Computed values

r2SCAN+rVV10 run on tetragonal platinum(II) sulfide (space group P4₂/m, no. 84), lutetium substitutional on platinum (Lu_Pt) (site 1 of 3), 1/16 substitution finished: calculated widest gap near the Fermi level = 0.326 eV, calculated gap between filled and empty levels = 0.000 eV; vs experimental value: undoped PtS (P42/mmc): optical gap 0.8 eV (300 K, direct)
HSE06 run on MgInGaO4 (space group Imma), Ge substituting for In, 1 in 4 finished: calculated widest gap near the Fermi level = 3.136 eV, calculated gap between filled and empty levels = 0.000 eV
r2SCANh run on orthorhombic Ca1 Mg2 S3 (space group Immm, no. 71), neutral magnesium vacancy defect (Vac_Mg), simulation box of 30 atoms (remark: doubtful: the moment doesn't fit the electron count, so bands are partly filled on this k-mesh) finished: calculated widest gap near the Fermi level = 3.885 eV, calculated gap between filled and empty levels = 0.000 eV, net spin moment of the cell = 0.750 μB, largest spin moment on one atom = 0.257 μB
vdW-DF3-opt1 run on orthorhombic B1 K1 Na2 O3 (space group Pmmn, no. 59) finished: calculated widest gap near the Fermi level = 2.931 eV, calculated gap between filled and empty levels = 2.931 eV
HSE06 run on RbKPdC2 (space group P3m1), N substituting for C (site 2 of 2), 1 in 12 finished: calculated widest gap near the Fermi level = 2.081 eV, calculated gap between filled and empty levels = 0.000 eV
GW (G0W0@r2SCAN) run on β-selenium dioxide finished: calculated widest gap near the Fermi level = 5.670 eV, calculated gap between filled and empty levels = 5.670 eV
evGW@r2SCAN run on monoclinic O7 Si2 Sn1 Zn1 (space group C2/c, no. 15) finished: calculated widest gap near the Fermi level = 6.329 eV, calculated gap between filled and empty levels = 6.329 eV
mTASK run on orthorhombic Cs2 Li1 O4 P1 (space group Cmc2₁, no. 36) finished: calculated widest gap near the Fermi level = 8.257 eV, calculated gap between filled and empty levels = 8.257 eV
r2SCAN run on tetragonal Ba4 Br1 Sb1 Se2 (space group I4/mmm, no. 139), neutral interstitial antimony (Sbᵢ), simulation box of 32 atoms finished: calculated widest gap near the Fermi level = 0.297 eV, calculated gap between filled and empty levels = 0.000 eV
r2SCAN run on RbAgC2 (space group P4/mmm), Sr substituting for Rb, 1 in 8 finished: calculated widest gap near the Fermi level = 2.624 eV, calculated gap between filled and empty levels = 0.000 eV
BEEF-vdW run on CuZrBr6 (space group C2) finished: calculated widest gap near the Fermi level = 1.969 eV, calculated gap between filled and empty levels = 0.335 eV
HISS+SOC run on Cs2ZrSe3 (space group Cmcm), neutral Se vacancy (6-fold site), 24-atom cell finished: calculated widest gap near the Fermi level = 2.308 eV, calculated gap between filled and empty levels = 0.909 eV
TASK run on trigonal As5 Ga6 P1 (space group P31m, no. 157), tin substitutional on arsenic (Sn_As) (site 2 of 2), 1/15 substitution finished: calculated widest gap near the Fermi level = 1.331 eV, calculated gap between filled and empty levels = 0.000 eV
SOGGA11 run on orthorhombic Cl1 Mn1 S2 Sb1 (space group Pnma, no. 62), phosphorus substitutional on sulfur (P_S) (5-fold site), 1/16 substitution (remark: not the ground state) finished: calculated widest gap near the Fermi level = 0.706 eV, calculated gap between filled and empty levels = 0.000 eV
HSE06 run on monoclinic Ag1 S2 Y1 (space group C2/m, no. 12) finished: calculated widest gap near the Fermi level = 3.041 eV, calculated gap between filled and empty levels = 3.041 eV
optPBE-vdW run on tetragonal Cs1 Li1 Mg1 S2 (space group I4̄m2, no. 119), neutral lithium vacancy defect (Vac_Li), simulation box of 25 atoms finished: calculated widest gap near the Fermi level = 3.387 eV, calculated gap between filled and empty levels = 0.000 eV
HSE06 run on tetragonal Cl5 Rb2 S1 Ta1 (space group I4mm, no. 107) finished: calculated widest gap near the Fermi level = 3.369 eV, calculated gap between filled and empty levels = 3.369 eV
LDA run on glaserite-type K₃NaMo₂O₈ (space group P3̄m1, no. 164), sulfur substitutional on oxygen (S_O) (3-fold site), 1/24 substitution finished: calculated widest gap near the Fermi level = 3.548 eV, calculated gap between filled and empty levels = 3.548 eV
HSE06 run on GaAl5As2Sb4 (space group P3m1), neutral Ga vacancy, 48-atom cell finished: calculated widest gap near the Fermi level = 0.355 eV, calculated gap between filled and empty levels = 0.000 eV
HSE06 run on rhombohedral C2 O6 Rb1 Tl1 (space group R3̄, no. 148), neutral hydrogen interstitial defect (Hᵢ), simulation box of 30 atoms finished: calculated widest gap near the Fermi level = 1.745 eV, calculated gap between filled and empty levels = 1.033 eV, net spin moment of the cell = 1 μB, largest spin moment on one atom = 0.278 μB
r2SCANh run on geikielite (MgTiO3) (space group R-3), Br substituting for O, 1 in 24 finished: calculated widest gap near the Fermi level = 2.876 eV, calculated gap between filled and empty levels = 1.704 eV, net spin moment of the cell = 1 μB, largest spin moment on one atom = 0.392 μB; vs experimental value: undoped MgTiO3 (R-3): band gap 3.7 eV (298 K)
AM05 run on wurtzite magnesium selenide, rhodium substitutional on magnesium (Rh_Mg), 1/24 substitution (remark: doubtful) finished: calculated widest gap near the Fermi level = 0.923 eV; vs experimental value: undoped MgSe (zinc blende, F-43m): band gap 4.05 eV (300 K)
HSE06 run on monoclinic Pb3 S4 Se1 Sn2 (space group C2, no. 5), germanium substitutional on lead (Ge_Pb) (site 3 of 3), 1/15 substitution (remark: doubtful: the cells may differ in a second way, such as a distortion that only some of them made, so their differences needn't come from the stated change) finished: calculated widest gap near the Fermi level = 0.700 eV
r2SCAN run on tetragonal Hf1 N2 Zn1 (space group I4̄2d, no. 122), neutral antisite hafnium on the zinc sublattice (Hf_Zn), simulation box of 32 atoms (remark: doubtful: the moment doesn't fit the electron count, so bands are partly filled on this k-mesh) finished: calculated widest gap near the Fermi level = 2.163 eV, calculated gap between filled and empty levels = 0.000 eV